FeRh5Pd2 (I4/mmm) was studied in r²SCAN+SOC, where its magnetocrystalline anisotropy K equals 0.18 MJ/m³, its magnetic anisotropy ΔE equals 0.13 meV per magnetic atom and its magnetic anisotropy field HK equals 0.80 T.
A15 Cr3Ir was studied in r²SCAN+SOC, where its magnetocrystalline anisotropy K equals -2.25 MJ/m³ and its magnetic anisotropy ΔE equals -0.25 meV per magnetic atom.
NaOsF6 (Fm-3m) was studied in r²SCAN+SOC, where its magnetocrystalline anisotropy K equals -0.097 MJ/m³ and its magnetic anisotropy ΔE equals -0.087 meV per magnetic atom.
V2IrPt8 (C2/m) was studied in r²SCAN+SOC, where its magnetocrystalline anisotropy K equals 5.56 MJ/m³ and its magnetic anisotropy ΔE equals 2.8 meV per magnetic atom.
MnPt12Cu3 (P4/mmm) was studied in r²SCAN+SOC, where its magnetocrystalline anisotropy K equals -1.50 MJ/m³ and its magnetic anisotropy ΔE equals -2.2 meV per magnetic atom.
Within r²SCAN+SOC, La2Ni15Au2 (R-3m) is found to have a magnetocrystalline anisotropy K of 0.80 MJ/m³, a magnetic anisotropy ΔE of 0.086 meV per magnetic atom, a magnetic anisotropy field HK of 6.4 T, a hardness parameter κ of 3.19 and a theoretical maximum energy product of 20 kJ/m³.
Co2Se (Cmcm) was studied in r²SCAN+SOC, where its magnetocrystalline anisotropy K equals 0.31 MJ/m³, its magnetic anisotropy ΔE equals 0.045 meV per magnetic atom, its magnetic anisotropy field HK equals 0.96 T, its hardness parameter κ equals 0.77 and its theoretical maximum energy product equals 127 kJ/m³.
Within r²SCAN+SOC, VCrRu (P3m1) is found to have a magnetocrystalline anisotropy K of -0.075 MJ/m³ and a magnetic anisotropy ΔE of -0.0093 meV per magnetic atom.